HSE06+D3(BJ) predicts that an O vacancy with added H near the interface of amorphous Al2O3 on monolayer MoS2 (1.5 Å into the amorphous Al2O3 from interface 1) (remark: one site in one model; includes a wider rearrangement of the stack; a lower structure may be missing; the passivant doesn't stay bonded at the defect; an unsure charge correction; its depth differs with its charge; not checked against measurements) has a binding energy (positive if bound) relative to interstitial H 6.5 Å into the amorphous Al2O3 (Fermi level at the VBM of monolayer MoS2) of 0.04 eV and a binding energy (positive if bound) relative to interstitial H 6.5 Å into the amorphous Al2O3 (Fermi level at mid-gap of monolayer MoS2) of 0.04 eV.